DFT results

When the hydroxylated (-111) surface of monoclinic HfO2 (2.3 μ1-OH and 2.3 bridging OH per nm²) with 4.6 HCl per nm² adsorbed (1.31 nm² cell) is calculated with r2SCAN+rVV10 (remark: from a provisional projection), the mean Cl-Hf ICOHP (added Cl bonded to 1 Hf) is -3.83 eV and the mean Cl-Hf bond order ICOBI (added Cl bonded to 1 Hf) is 0.59.